Computed values

## Ba-Rh-Zn compound BaRhZn2 [R3m, no. 160], iron substitutional on rhodium (FeRh), 1 in 8
DFT (r2SCAN) results
lattice parameter a: 4.395 angstrom
lattice constant c: 16.99 angstrom
average distance from the impurity site to the 6 nearest atoms: 2.561 angstrom
relative change in volume per atom: 0.252 %

## Ba-Pt compound Ba2Pt [R-3m, no. 166], (11-20) surface plane, 9.0 Å film
DFT (r2SCAN) results
near-Fermi-level density of states (DOS, window half-width ≈ 0.2 eV): 0.587 states/eV per atom

## VMo [Pmmn], (010) surface, 13.0 Å film
DFT (PBEsol) results
E_surf: 3.01 J/m2

## titanium manganese telluride (Ti2MnTe6), two-dimensional crystal
hybrid DFT (HSE06) results
remark: doubtful
workfunction: 4.70 eV

## delafossite CuAlO2 [R-3m], Ti substituting for Al, 1 in 16
N12 results
remark: doubtful: it includes the strain energy of another functional's geometry
substitution energy E_sub: 1.39 eV

## hexagonal WSi2 [P6222], Y substituting for W, 1 in 9
hybrid DFT (HSE06) results
remark: doubtful: it includes the strain energy of another functional's geometry
substitution energy E_sub: 1.47 eV

## VGa3 [I4/mmm]
PET-OMat-S (machine-learned potential) results
remark: without LO-TO splitting
ω_max(Γ): 240 1/cm

## Ti2VSi2Ge [Cmmm], neutral V-on-Ge antisite, 36-atom cell, from the pure elements
DFT-LDA results
remark: doubtful: it includes the strain energy of another functional's geometry
formation energy: 0.75 eV